{"compound": "cubic Y2O3", "space_group": "Ia-3", "system": "Zr on Y's site next to interstitial H, charge 0, on the Y site with 6 O at 2.28 Å, atom: O with 1 Zr at 2.15 Å and 3 Y at 2.30 to 2.39 Å, 2.1 Å from the defect", "method": "PBEsol ΔSCF on r²SCAN geometries", "remark": "such values missed their lab check", "O 1s core-level shift relative to the perfect crystal [eV]": 0.29}
{"compound": "amorphous gallium zinc oxide with an atomic Ga:Zn ratio of 1:2", "system": "O atom (neighbours Zn at 1.87 Å (which has 4 O), Ga at 1.91 Å (3 O), Zn at 2.00 Å (4 O), Zn at 2.14 Å (5 O); 2.58 Å from the defect) at an O vacancy holding one H (charge -1; as H on metal; the missing O was bonded to 1 Ga and 3 Zn; nearest metals Zn at 1.7 Å, Ga at 1.9 Å, Zn at 1.9 Å, Zn at 2.0 Å and Zn at 3.5 Å)", "method": "r²SCAN ΔSCF", "remark": "not checked against measurements; a learned potential made the glass; it may ionize in a larger cell; metals trap two of the electrons, and in HSE06 such forms are almost never as stable as charge +1; without the cell's charged background, about 0.2 eV higher per unit of positive charge", "EB(O 1s) − ⟨EB(O 1s, defect-free film)⟩ [eV]": -0.48}
{"compound": "amorphous gallium zinc oxide with an atomic Ga:Zn ratio of 1:5", "system": "O atom (neighbours Zn at 1.82 Å (which has 4 O), Zn at 1.88 Å (4 O), Zn at 1.92 Å (4 O); 3.14 Å from the defect) at an O vacancy holding one H (charge +1; as H on metal; the missing O was bonded to 4 Zn; nearest metals Zn at 1.8 Å, Zn at 1.9 Å, Zn at 2.6 Å, Zn at 2.7 Å and Zn at 3.1 Å)", "method": "LAK ΔSCF on r²SCAN geometries", "remark": "not checked against measurements; a learned potential made the glass; without the cell's charged background, about 0.2 eV higher per unit of positive charge", "EB(O 1s) − ⟨EB(O 1s, defect-free film)⟩ [eV]": -0.63}
{"compound": "wurtzite ZnO(10-10) fluorinated to 11.9 F/nm²", "system": "O atom (bonded to H and C, and to Zn of the surface; donating an H bond to F) of intact adsorbed iPrOH, coverage 0.75 per nm²", "method": "PBEsol ΔSCF on r²SCAN+rVV10 geometries", "remark": "not checked against measurements; the surface is metastable, as it has a lower form; a bond of the surface opens", "O 1s XPS chemical shift vs. O bonded to H and C in gaseous propan-2-ol [eV]": 1.08}
{"compound": "bilayer of a-HfO2 on top of a-Al2O3", "system": "O atom (bonded to 2 Al at 1.77 to 1.78 Å and 1 Hf at 2.04 Å; 3.7 Å from the defect's centre; 1.0 Å into the amorphous Al2O3 from the interface) at interstitial H (charge +1; 0.7 Å into the amorphous HfO2 from the interface) in a stack", "method": "PBEsol ΔSCF on HSE06 geometries", "remark": "atoms' shifts narrowly missed their lab check; one small model of the interface; includes a wider rearrangement of the stack", "oxygen 1s binding energy minus its average over the interior of the amorphous Al2O3 lacking the defect [eV]": 0.70, "initial-state term of the O 1s XPS chemical shift, measured from the mean peak position within the amorphous Al2O3 layer of the model without the defect [eV]": 0.80, "screening contribution to the O 1s binding-energy shift with respect to the average inside the a-Al2O3 without the defect [eV]": -0.10}
{"compound": "a-InGaZnO (In:Ga:Zn = 3:1:2)", "system": "O atom (of a hydroxyl; neighbours In at 2.25 Å (which has 5 O), In at 2.27 Å (5 O), In at 2.51 Å (7 O); H at 0.979 Å; 0.98 Å from the defect) at interstitial H (charge +1; as a hydroxyl; nearest metals Zn at 2.5 Å, In at 2.5 Å, In at 2.8 Å, In at 2.9 Å and Ga at 2.9 Å)", "method": "LAK ΔSCF on r²SCAN geometries", "remark": "a learned potential made the glass; without the cell's charged background, about 0.2 eV higher per unit of positive charge", "EB(O 1s) − ⟨EB(O 1s, defect-free film)⟩ [eV]": 1.63}
{"compound": "amorphous Al2O3 on amorphous In3GaZn2O8", "system": "O atom (bonded to 1 H at 1.00 Å and 3 In at 2.23 to 2.33 Å; bonded to the added H; 5.8 Å into the amorphous In3GaZn2O8 from the interface) at an O vacancy with added 2 H (charge +4; 6.8 Å into the amorphous In3GaZn2O8 from the interface) in a stack", "method": "PBEsol ΔSCF on HSE06 geometries", "remark": "atoms' shifts narrowly missed their lab check; one small model of the interface; includes a wider rearrangement of the stack; an unsure alignment; the passivant doesn't stay bonded at the defect; the defect has rebonded away from its first site", "defect-induced shift in the O 1s binding energy of the same atom [eV]": 1.50, "initial-state O 1s binding energy shift relative to the same atom in the defect-free structure [eV]": 1.04, "final-state component of the O 1s CLS vs. the same atom in the defect-free cell [eV]": 0.46}
{"compound": "a-InGaZnO (In:Ga:Zn = 2:3:1)", "system": "O atom (of a hydroxyl; neighbours Ga at 1.85 Å (which has 4 O), Zn at 2.11 Å (5 O); H at 0.980 Å; 0.98 Å from the defect) at interstitial H (charge -1; as a hydroxyl; nearest metals Ga at 2.3 Å, Zn at 2.5 Å, Zn at 2.8 Å, Ga at 2.9 Å and In at 2.9 Å)", "method": "LAK ΔSCF on r²SCAN geometries", "remark": "a learned potential made the glass; it may ionize in a larger cell; metals trap two of the electrons, and in HSE06 such forms are almost never as stable as charge +1; without the cell's charged background, about 0.2 eV higher per unit of positive charge", "EB(O 1s) − ⟨EB(O 1s, defect-free film)⟩ [eV]": 1.31}
{"compound": "HfZrO4", "space_group": "Pc", "system": "Mg on Hf's site next to Sc on Hf's site, polar orthorhombic phase, Hf and Zr in alternate (001) planes, charge -1, atom: O with 1 O at 1.50 Å, 1 Sc at 2.17 Å, 1 Mg at 2.29 Å and 2 Zr at 2.31 to 2.85 Å, 2.2 Å from the defect", "method": "PBEsol ΔSCF on r²SCAN geometries", "remark": "such values missed their lab check", "O 1s core-level shift relative to the same site in the perfect crystal [eV]": 2.01, "O 1s XPS chemical shift vs. the mean of all oxygen sites in the defect-free crystal [eV]": 1.78}
{"compound": "hydroxylated hexagonal La2O3(0001) surface at a coverage of 10.0 OH nm⁻²", "system": "O atom (bonded to C, and to La of the surface; accepting an H bond from O) of intact adsorbed HCOOH, coverage 0.83 per nm²", "method": "PBEsol ΔSCF on r²SCAN+rVV10 geometries", "remark": "not checked against measurements; one of several forms of this termination; the surface is metastable, as it has a lower form; at best metastable, as a reacted form is lower; a bond of the surface opens; a little less sure, as it converged slowly", "ΔBE(O 1s) vs. O bonded to C in HCOOH(g) [eV]": -4.42}
{"compound": "m-HfO2", "system": "Sr(Hf)-Al(Hf) pair, charge -3, atom: O with 1 Al at 1.80 Å, 1 Hf at 2.01 Å and 1 Sr at 2.37 Å, 1.8 Å from the defect", "method": "r²SCAN ΔSCF", "remark": "such values missed their lab check", "O 1s core-level shift relative to the same site in the perfect crystal [eV]": -1.47, "O 1s XPS chemical shift vs. the mean of all oxygen sites in the defect-free crystal [eV]": -1.72, "initial-state term of ΔEB(O 1s) (defective minus perfect crystal, same site) [eV]": -1.67, "screening contribution to the O 1s binding-energy shift with respect to the corresponding site in the pristine crystal [eV]": 0.20}
{"compound": "a-InGaZnO (In:Ga:Zn = 1:2:1)", "system": "O atom (neighbours Ga at 1.80 Å (which has 4 O), Zn at 1.96 Å (4 O), In at 2.13 Å (5 O); 3.04 Å from the defect) at interstitial H (charge -1; as H on metal; nearest metals In at 1.7 Å, Ga at 2.5 Å, Ga at 3.1 Å, Ga at 3.1 Å and In at 3.2 Å)", "method": "HSE06 ΔSCF on r²SCAN geometries", "remark": "not checked against measurements; a learned potential made the glass; usually not the lowest form at this charge; without the cell's charged background, about 0.2 eV higher per unit of positive charge", "EB(O 1s) − ⟨EB(O 1s, defect-free film)⟩ [eV]": -0.37}